Simulation summary

CH on Al/Ni-terminated NiAl(110) by r2SCAN+rVV10//rev-vdW-DF2 (remark: the same calculation in rev-vdW-DF2 missed its lab check) -> formation energy (against CH4(g) and H2(g)) 1.49 eV
gas-phase dissociation Hdmae⁺ → (CH3)2NCHCH2OH⁺ + H, parent molecule: 2-dimethylaminoethanol by ωB97M-V//ωB97X-D3(BJ) (remark: not checked against measurements) -> dissociation energy at 0 K 1.59 eV
polar orthorhombic (Pca21) Hf0.5Zr0.5O2 with Ce on 6.25% of the cation sites, clamped to the polar phase's (111) plane at -1% biaxial strain, in its own lowest orientation, one quasi-random Hf15Zr15Ce2O64 cell by r²SCAN (remark: not checked against measurements) -> energy relative to the polar Pca21 film 0.0 meV per formula unit
LaF3(0001), top La atom (originally bonded to 9 F) carrying 1 CH3CN, 1.33 nm² cell by r2SCAN+rVV10 -> Bader charge of the La atom 2.40 e, total Bader charge of the ligands 0.04 e, outward displacement of the La atom 0.10 Å, length of the La atom's shortest bond to the surface 2.40 Å, number of the La atom's remaining bonds to the surface 9
amorphous Ga2O3, Ga atom (bonded to 4 O; 3.55 Å from the defect) at interstitial H (charge -1; as a hydroxyl; nearest metals Ga at 2.5 Å, Ga at 2.5 Å, Ga at 2.6 Å, Ga at 2.7 Å and Ga at 2.7 Å) by r²SCAN (remark: not checked against measurements; a learned potential made the glass; metals trap two of the electrons, and in HSE06 such forms are almost never as stable as charge +1; includes a lasting rearrangement of the glass; without the cell's charged background, about 0.2 eV higher per unit of positive charge; with the core hole its sign may differ) -> initial-state Ga 1s binding-energy shift (relative to its element's mean in the defect-free film) 0.01 eV, initial-state Ga 1s binding-energy shift (relative to the same atom without the defect) 0.06 eV
gaseous HSO2, name: hydridodioxosulfur by binary-encounter-Bethe (BEB) theory on Hartree-Fock orbitals with an ωB97M-V threshold (remark: not checked against measurements) -> electron-impact ionization rate coefficient (Maxwellian electrons, kT = 2 eV) 4.8e-17 m³/s, electron-impact ionization rate coefficient (Maxwellian electrons, kT = 3 eV) 5.1e-16 m³/s, electron-impact ionization rate coefficient (Maxwellian electrons, kT = 5 eV) 4.3e-15 m³/s, electron-impact ionization rate coefficient (Maxwellian electrons, kT = 10 eV) 2.8e-14 m³/s
bixbyite In2O3 in Ia-3, interstitial Li, charge +1, no free-carrier scattering by PBEsol (partly with r2SCAN force constants) + T-matrix and Boltzmann transport (remark: the same calculation in r2SCAN missed its lab check on dopants that give free carriers; the defect's scattering is probably a little low) -> threshold defect concentration (lowering the lattice thermal conductivity at 300 K by 10%) 1.9e+20 cm⁻³
bare W(110), reaction Mo(NtBu)2(NMe2)2 → Mo(NtBu)2(NMe2)* + NMe2* (Mo(NtBu)2(NMe2)2 = bis(tert-butylimido)bis(dimethylamido)molybdenum) at a full inhibitor layer of trimethoxy(propyl)silane (bound by Si(nPr)(OMe)3 → SiC5H13O2* + CH2O* + ½ H2; 2.0 per nm²), 1.48 nm² cell by r2SCAN+rVV10 (remark: not checked against measurements; the inhibitors move aside, over an unknown barrier) -> transition-state energy (relative to the separated reactants) 2.59 eV, activation barrier (from the adsorbed state) 3.48 eV, shift of the transition-state energy by the inhibitor (inhibited less uninhibited surface, each at its best site) 8.03 eV
V_O defect in the interface region of a-Al₂O₃ on a-InGaZnO₄, 0.6 Å into the amorphous Al2O3 from interface 1, total charge +1, reaction: H in the O vacancy → the vacancy + H on a nearby anion by HSE06 + transition-state theory with a kT/h prefactor (remark: one path at one site in one model; may include a change elsewhere in the stack; not checked against measurements) -> log10 of the zero-point-corrected forward rate per second (at 125 °C) -5.8, log10 of the zero-point-corrected forward rate per second (at 400 °C) 2.1
aqueous WO₂(OH)-OWO₂OH + OH⁻ reaction (W–O cleavage, WO₃ cluster model), no further explicit waters, etchant at 1 mol/L, hydrolysis by ωB97M-V/C-PCM//B3LYP-D4 (remark: this method missed its lab check; the change with temperature is unreliable; the metal has fewer neighbors than in many solids, so may react far more easily than its film; the metal may hold too few waters; with so few waters the separated reactants lie too high, so the etchant seems too reactive; ωB97M-V's barriers on metals are below measured ones; forms with a further bridge, which can be much lower, were left out) -> log10 of the Eyring rate per bond in s⁻¹ (80 °C, 1 mol/L of etchant) 9.3
reaction IrO(Cp)* → Ir(Cp)* + O* on Ir(211) by RPBE//rev-vdW-DF2 -> activation barrier from the adsorbed reactant 0.40 eV
elementary step SiI₂OCH(CH₂N(CH₃)₂)(CH₃)* → SiI₂* + dmap* over Ni-terminated δ-Ni₂Si(100) in the b < a < c setting, dmap: 1-dimethylamino-2-propoxide by harmonic transition-state theory on RPBE//rev-vdW-DF2 (remark: a lower path, on which other bonds change too, may exist) -> log10 of the forward rate constant in s⁻¹ (200 °C) -1.0, log10 of the forward rate constant in s⁻¹ (300 °C) 1.3, log10 of the forward rate constant in s⁻¹ (400 °C) 3.0
amorphous MoO3 with 4.1 OH per nm² (a model of molybdenum's native oxide), tricarbonyl(trimethylenemethane)ruthenium adsorbed on a full inhibitor layer of acetic acid (bound by AcOH + OH* → C2H3O2* + H2O; 4.1 per nm²), less one molecule per cell,, 1.46 nm² cell by r2SCAN+rVV10 (remark: a structure isn't fully relaxed; one patch of a glass that a learned potential made; the reference layer relaxed to a lower form) -> shortest distance from the molecule's H to the surface's O 2.37 Å, height of the precursor's Ru above the undisturbed layer's top heavy atom 1.2 Å, net Bader charge of the adsorbed molecule 0.02 e
vitreous Ta₂O₅, reaction Ta-O + H2 → Ta-H + H-O of one molecule with one Ta-O bond, in the cleavage product of an individual 1.92 Å Ta–O bond chosen for a low-lying transition state, target Ta bearing 5 O, departing O shared by 2 Ta, bridging angle 132° by r2SCAN+rVV10 (remark: a learned potential made the glass; reducing the cations instead may be far more favourable; the attacked bond doesn't fully break) -> distance from the attacked Ta to the leaving O 2.21 Å, distance from the attacked Ta to the molecule's attacking H 1.75 Å, distance from the molecule's attacking H to the transferred H 2.46 Å, distance from the leaving O to the transferred H 0.98 Å
(0001) surface of β-Si₃N₄ with NH₂ and NH coverages of 6.0 and 6.0 nm⁻², C atom (in C6H19HfN4; bonded to 3 H and C; one of 2 alike) of the adsorbed product of the step N-Hf(NEtMe)3* + N2H4 → N-Hf(NEtMe)2(NHNH2)* + HNEtMe (earlier: Hf(NEtMe)4 binds at N-H and loses NEtMe as HNEtMe), adsorbate coverage of 0.67 per nm² by r2SCAN+rVV10 (remark: the product may have lower forms) -> bond length C-H 1.09 Å, bond length C-C 1.52 Å, height above the adsorbate-free surface's top heavy atom 2.2 Å
N₂H₄ on a suspended single layer of MoS₂, molecular adsorption, coverage 0.72 nm⁻² by r2SCAN+rVV10 -> shortest nonbonded distance from adsorbate N to surface S 3.22 Å, largest change in N-N bond length on adsorption -0.004 Å, largest change in N-H bond length on adsorption 0.003 Å
α-cristobalite SiO2(101) with 4.9 single silanols per nm², C atom (in a molecule with no bond to the surface; bonded to 3 H and N; one of 2 alike) of intact adsorbed HNMe2, coverage 0.61 per nm² by HSE06 ΔSCF on r2SCAN+rVV10 geometries (remark: not checked against measurements) -> core-level C 1s binding-energy shift (relative to C bonded to 3 H and N in gaseous HNMe2) -0.08 eV
bare Cu(111) slab, reaction [C4H9S]* + HfCp2Cl2 → Cl* + [C4H9S]Hf(C5H5)2Cl (HfCp2Cl2 = dichlorobis(cyclopentadienyl)hafnium) at a full inhibitor layer of butanethiol (bound by BuSH → C4H9S* + ½ H2; 6.1 per nm²), less one molecule per cell,, 1.48 nm² surface unit cell by rev-vdW-DF2//r2SCAN+rVV10 (remark: not checked against measurements; an inhibitor lifts off the surface, over an unknown barrier; from a constrained structure, not a true saddle) -> transition-state energy (relative to the separated reactants) 2.84 eV, activation barrier (from the adsorbed state) 3.38 eV
amorphous In-Ga-Zn-O (In:Ga:Zn = 1:1:2), Zn atom (bonded to 4 O; 3.69 Å from the defect) at interstitial H (charge -1; as a hydroxyl; nearest metals Zn at 2.3 Å, Zn at 2.4 Å, In at 2.5 Å, Zn at 2.8 Å and Zn at 3.1 Å) by LAK on r2SCAN geometries (remark: such values missed their lab check; a learned potential made the glass; metals trap two of the electrons, and in HSE06 such forms are almost never as stable as charge +1) -> quadrupole coupling C_Q of ⁶⁷Zn 13.8 MHz
amorphous oxide of In and Ga in the atomic ratio 1:5, O atom (neighbours Ga at 1.85 Å (which has 4 O), Ga at 1.94 Å (6 O), Ga at 1.96 Å (5 O); 3.19 Å from the defect) at an O vacancy holding one H (charge +1; as H on metal; the missing O was bonded to 1 In and 3 Ga; nearest metals Ga at 2.0 Å, In at 2.3 Å, Ga at 2.4 Å, Ga at 2.9 Å and In at 3.6 Å) by HSE06 ΔSCF on r2SCAN geometries (remark: not checked against measurements; a learned potential made the glass; without the cell's charged background, about 0.2 eV higher per unit of positive charge) -> core-level O 1s binding-energy shift (relative to its element's mean in the defect-free film) 0.25 eV
the gas-phase ion-pair formation e⁻ + OsF3 → OsF2⁺ + F⁻ + e⁻ by B2GP-PLYP-D3(BJ)//ωB97X-D3(BJ) (remark: not checked against measurements) -> thermochemical threshold energy at 0 K 10.32 eV
thermal ALD of CoSi2 on Si-terminated CoSi2(111) from Co(EtCp)2, then Si3H8, doses: 10 Pa for 2 s then 100 Pa for 10 s, with 5 s purges by a mean-field microkinetic model on r2SCAN+rVV10//rev-vdW-DF2 (worse than guessing on published processes) (remark: this model missed its lab check; growth from the precursor alone may be false; the model has no sink for the precursor's carbon, so any that stays limits growth; no growth of CoSi2, with solid SiC favoured; that may be false, as this functional puts deposition too far uphill) -> net Co growth per cycle (100 °C) 0.00 atoms/nm², net Si growth per cycle (100 °C) 0.00 atoms/nm², net Co growth per cycle (200 °C) 0.00 atoms/nm², net Si growth per cycle (200 °C) 0.00 atoms/nm²
slab model of the tetragonal ZrO₂ (101) surface (P42/nmc, free-standing, 5 cation layers), indexed with a = 3.6 Å, b = 3.6 Å, c = 5.2 Å, 2 × (O → 2 F) per 45 Å² surface cell on each side by one-shot HSE06 on r2SCAN+rVV10 orbitals and geometries (remark: not checked against measurements) -> surface energy (mean of both faces, relative to the crystal and free HF and H2O at 0 K) -0.3 J/m², energy relative to the bulk monoclinic (P21/c) phase and free HF and H2O at 0 K 8.8 meV per cation, energy of the crystal that it was cut from relative to the bulk monoclinic (P21/c) phase 96.6 meV per cation, energy change from the bare film (per O replaced by 2 F, taking up HF and giving off H2O, negative if favorable) -2.085 eV, change in ionisation energy from the bare film (from the bulk band edge, mean of both faces) 1.52 eV
Si dangling bond back-bonded to three O atoms near the interface of SiO₂ on Si₀.₇₅Ge₀.₂₅(001) strained to Si, 3.6 Å into the amorphous SiO2 from interface 2, total charge 0, reaction: Si-H + H2O → Si-OH + H2 by HSE06 + transition-state theory with a kT/h prefactor (remark: one path at one site in one model; an end point may not be fully relaxed; the products have a lower arrangement; not checked against measurements) -> log10 of the zero-point-corrected reverse rate per second (at 125 °C) -11.7, log10 of the zero-point-corrected reverse rate per second (at 400 °C) -1.4